{"compound": "CaMg2Cu4", "system": "(100) slab, about 8 Å thick (on the ordered crystal's own axes), with Au for the outermost Cu", "method": "PBEsol", "average nearest-neighbor distance [Å]": 2.661, "thickness between the outermost atoms [Å]": 6.508, "substituent–host nearest-neighbor distance in the film [Å]": 2.662}
{"compound": "Sc2CuSe", "space_group": "Cmcm", "system": "(001) surface, 11.6 Å film", "method": "r2SCAN", "average nearest-neighbor distance [Å]": 2.629, "extent of the slab's atomic coordinates along the surface normal [Å]": 9.963, "minimum distance between any two atoms [Å]": 2.517}
{"compound": "Mg6Pd2Zn(11-20) slab", "space_group": "P-3m1", "system": "6.9 Å film", "method": "r2SCAN", "average nearest-neighbor distance [Å]": 2.692, "extent of the slab's atomic coordinates along the surface normal [Å]": 5.181, "minimum distance between any two atoms [Å]": 2.552}
{"compound": "HfTiAuCu(110) slab", "space_group": "P4mm", "system": "11.6 Å film", "method": "r2SCAN", "average nearest-neighbor distance [Å]": 2.681, "extent of the slab's atomic coordinates along the surface normal [Å]": 9.417, "minimum distance between any two atoms [Å]": 2.619}
{"compound": "Li", "system": "(0001) slab, about 15 Å thick, with Ag for the outermost Li", "method": "PBEsol", "average nearest-neighbor distance [Å]": 2.810, "thickness between the outermost atoms [Å]": 11.68, "substituent–host nearest-neighbor distance in the film [Å]": 2.686}
{"compound": "WSnS4", "space_group": "Pmmn", "system": "freestanding sheet, 2 layers", "method": "r2SCAN+rVV10", "average nearest-neighbor distance [Å]": 2.444, "thickness between the outermost atoms [Å]": 9.093, "average spacing between neighboring layers [Å]": 5.994}
{"compound": "Mg4IrRhGe2", "space_group": "P-6m2", "system": "(11-20) surface, 4.3 Å film", "method": "r2SCAN", "average nearest-neighbor distance [Å]": 2.569, "extent of the slab's atomic coordinates along the surface normal [Å]": 2.497, "minimum distance between any two atoms [Å]": 2.338}
{"compound": "BaAuO2", "space_group": "P63/mmc", "system": "(11-20) surface, 10.5 Å film", "method": "r2SCAN", "average nearest-neighbor distance [Å]": 2.082, "extent of the slab's atomic coordinates along the surface normal [Å]": 8.246, "minimum distance between any two atoms [Å]": 1.885}
{"compound": "ScAsTe", "system": "(010) slab, about 8 Å thick (on the ordered crystal's own axes), with P for the outermost As", "method": "PBEsol", "average nearest-neighbor distance [Å]": 2.604, "thickness between the outermost atoms [Å]": 5.959, "substituent–host nearest-neighbor distance in the film [Å]": 2.335}
{"compound": "CsReCl6(11-20) slab", "space_group": "R-3", "system": "14.0 Å film", "method": "r2SCAN", "average nearest-neighbor distance [Å]": 2.478, "extent of the slab's atomic coordinates along the surface normal [Å]": 13.26, "minimum distance between any two atoms [Å]": 2.295}
{"compound": "AgIn8", "space_group": "I4/mmm", "system": "(100) surface, 19.6 Å film", "method": "r2SCAN", "average nearest-neighbor distance [Å]": 3.124, "extent of the slab's atomic coordinates along the surface normal [Å]": 17.69, "minimum distance between any two atoms [Å]": 2.997}
{"compound": "VSiSb(100) slab", "space_group": "P4/nmm", "system": "5.3 Å film", "method": "r2SCAN", "average nearest-neighbor distance [Å]": 2.585, "extent of the slab's atomic coordinates along the surface normal [Å]": 3.829, "minimum distance between any two atoms [Å]": 2.472}
{"compound": "Ta5Mo4(101) slab", "space_group": "I4/mmm", "system": "12.1 Å film", "method": "r2SCAN", "average nearest-neighbor distance [Å]": 2.671, "extent of the slab's atomic coordinates along the surface normal [Å]": 10.80, "minimum distance between any two atoms [Å]": 2.550}
{"compound": "Ag2SnSe3(010) slab", "space_group": "Imm2", "system": "18.9 Å film", "method": "r2SCAN", "average nearest-neighbor distance [Å]": 2.556, "extent of the slab's atomic coordinates along the surface normal [Å]": 17.13, "minimum distance between any two atoms [Å]": 2.490}
{"compound": "SrCaAg(100) slab", "space_group": "I4mm", "system": "9.5 Å film", "method": "r2SCAN", "average nearest-neighbor distance [Å]": 3.180, "extent of the slab's atomic coordinates along the surface normal [Å]": 7.780, "minimum distance between any two atoms [Å]": 3.041}
{"compound": "DyCo2Si2(100) slab", "space_group": "I4/mmm", "system": "7.7 Å film", "method": "PBEsol", "average nearest-neighbor distance [Å]": 2.356, "extent of the slab's atomic coordinates along the surface normal [Å]": 5.974, "minimum distance between any two atoms [Å]": 2.192}
{"compound": "GdPdAl", "system": "(10-10) slab, about 12 Å thick, with Y for the outermost Gd", "method": "PBEsol", "average nearest-neighbor distance [Å]": 2.713, "thickness between the outermost atoms [Å]": 10.82, "substituent–host nearest-neighbor distance in the film [Å]": 2.782}
{"compound": "hexagonal close-packed Ru(10-11) slab", "system": "4.1 Å film", "method": "r2SCAN", "average nearest-neighbor distance [Å]": 2.486, "extent of the slab's atomic coordinates along the surface normal [Å]": 2.150, "minimum distance between any two atoms [Å]": 2.418}
{"compound": "fergusonite LaNbO4", "space_group": "C2/c", "system": "(110) surface, 9.8 Å film", "method": "HSE06", "average nearest-neighbor distance [Å]": 1.935, "extent of the slab's atomic coordinates along the surface normal [Å]": 8.856, "minimum distance between any two atoms [Å]": 1.816}
{"compound": "CaHf4Zn5(110) slab", "space_group": "P4/mmm", "system": "7.0 Å film", "method": "r2SCAN", "average nearest-neighbor distance [Å]": 2.814, "extent of the slab's atomic coordinates along the surface normal [Å]": 5.680, "minimum distance between any two atoms [Å]": 2.720}
{"compound": "CaRu2CP(100) slab", "space_group": "Cmcm", "system": "3.8 Å film", "method": "r2SCAN", "average nearest-neighbor distance [Å]": 2.075, "extent of the slab's atomic coordinates along the surface normal [Å]": 2.179, "minimum distance between any two atoms [Å]": 1.819}
{"compound": "TaPt2Se3Te3", "space_group": "Cm", "system": "(010) surface, 3.8 Å film", "method": "r2SCAN", "average nearest-neighbor distance [Å]": 2.454, "extent of the slab's atomic coordinates along the surface normal [Å]": 4.519, "minimum distance between any two atoms [Å]": 2.374}
{"compound": "In2GaSb3(010) slab", "space_group": "Imm2", "system": "6.8 Å film", "method": "r2SCAN", "average nearest-neighbor distance [Å]": 2.748, "extent of the slab's atomic coordinates along the surface normal [Å]": 4.913, "minimum distance between any two atoms [Å]": 2.705}
{"compound": "Ti3CoPd2", "space_group": "P4/mmm", "system": "(110) surface, 7.9 Å film", "method": "PBEsol", "average nearest-neighbor distance [Å]": 2.575, "extent of the slab's atomic coordinates along the surface normal [Å]": 6.197, "minimum distance between any two atoms [Å]": 2.394}